First-principles data

Crystal  Space group  Case  Functional  Remark  Result
gas-phase reaction NI → N + I  -  -  a collision-limit estimate on ωB97M-V//PBE0-D3(BJ)  not checked against measurements  log10 of the upper-bound first-order rate constant (s⁻¹) in the high-pressure limit at 200 °C -1.9; log10 of the upper-bound first-order rate constant (s⁻¹) in the high-pressure limit at 300 °C 1.0; log10 of the upper-bound first-order rate constant (s⁻¹) in the high-pressure limit at 400 °C 3.0
monoclinic CuAl  C2/m  off-center N on the Cu site, the 4i Cu position whose shortest interatomic distance is 2.38 Å, to Al, lattice parameter β = 125°  RPBE + defect scattering theory  not checked against measurements  Δρ_0,avg/c in the dilute limit 22.9 μΩ cm per at.%
monoclinic InGaZnO4  P2/m  tungsten on the gallium site, cation-ordered structure, total magnetic moment 0 μB for q = +3 and 1 μB for q = +2  DD-r²SCAN  such values missed their lab check  emission linewidth at 0 K for hole capture by the +2 charge state 0.51 eV
β-Si3N4(0001) with 6.0 NH2 and 6.0 NH per nm²  -  etch step (*N)2(*NH)SiH + HF(g) → (*N)2(*NH)SiF + H2(g) (HF replacing H), 1.50 nm² cell  r²SCAN+rVV10  -  highest occupied orbital energy of the initial slab on the absolute vacuum scale -4.33 eV; slab LUMO energy vs. vacuum before the reaction step -0.53 eV; change Δp in the outward component of the cell's electric dipole moment from the starting surface to the activated complex -0.19 e Å